Al1 As3 Ga2 [P3m1] | GW (G0W0 from PBE) | calculated min. direct gap 1.191 eV
PbCl2 (lead(II) chloride), 2D sheet, in-plane ε_xx = ε_yy = +1.5% | PET-OMat-S (machine-learned potential) | lowest zone-centre optic mode frequency (negative when imaginary) 64.72 cm^-1